Simulation summary

- orthorhombic Al2AuZr [#63], (010)-oriented surface, 15.3 Å thick film: AM05 calculated band gap 0.00 eV
- trigonal SnBr2 [#164], 2D form, layer count 4: MS-PBEl calculated band gap 2.25 eV; vs experimental value: bulk SnBr2 (Pnma): band gap 3.4 eV
- 12H polytype of CdI2 [#164]: HSEsol calculated band gap 3.18 eV; vs experimental value: CdI2 (hexagonal): band gap 3.47 eV
- monoclinic AlAg2 [#15]: r2SCAN+SOC calculated band gap 0.00 eV
- Rh5Zn4Si [P4/mmm], (110) surface, 6.2 Å film: r2SCAN+SOC calculated band gap 0.00 eV
- Y5Ir4Ni [P4/mmm], (110) surface, 4.7 Å film: hybrid DFT (HSE06) calculated band gap 0.00 eV
- ZrTa2WC4 [R3m]: hybrid DFT (HSE06) calculated band gap 0.00 eV
- trigonal In5LuC3At6 [#157]: rev-vdW-DF2 calculated band gap 0.00 eV
- monoclinic Ag2RbCs3PAs [#6]: Hartree-Fock calculated band gap 6.62 eV
- trigonal Cd2RaSb2 [#164], (11-20)-oriented surface, 12.0 Å thick film: HISS+SOC calculated band gap 0.95 eV
- orthorhombic Y2GeAs [#63], (001)-oriented surface, 4.0 Å thick film: DFT (PBEsol) calculated band gap 0.00 eV
- triclinic Ta2MnF12 [#2], 2D form, layer count 2: HSEsol calculated band gap 5.34 eV
- orthorhombic Zn2AuLa [#63], (001)-oriented surface, 6.8 Å thick film: DFT (PBEsol) calculated band gap 0.00 eV
- tetragonal RuTi2B2 [#127]: hybrid DFT (HSE06) calculated band gap 0.00 eV
- rhombohedral AgSb3 [#166], (10-10)-oriented surface, 12.1 Å thick film: DFT (PBEsol) calculated band gap 0.00 eV
- CrMnIrSi [F-43m]: hybrid DFT (HSE06) (remark: doubtful) calculated band gap 0.00 eV
- HfSnO4, (001) film, about 10 Å thick (on the ordered crystal's own axes): rev-vdW-DF2 calculated band gap 2.24 eV
- rhombohedral Mo3N2 [#167], (10-11)-oriented surface, 6.2 Å thick film: DFT (PBEsol) calculated band gap 0.00 eV
- monoclinic Ni2ZrHf3Ge2Si2 [#8]: DFT (r2SCAN) calculated band gap 0.00 eV
- orthorhombic ZnCd4STe4 [#44]: vdW-DF3-opt1 calculated band gap 0.53 eV
- orthorhombic Ni3Co4Ru [#25], (110)-oriented surface, 4.1 Å thick film: hybrid DFT (HSE06) calculated band gap 0.00 eV
- tetragonal SnZr2 [#129], (100)-oriented surface, 6.1 Å thick film: hybrid DFT (HSE06) calculated band gap 0.00 eV
- triclinic RuP3 [#2], (001)-oriented surface, 10.9 Å thick film: DFT (PBEsol) calculated band gap 0.00 eV
- rhombohedral AlCdAsSe [#160]: DFT (r2SCAN) calculated band gap 1.61 eV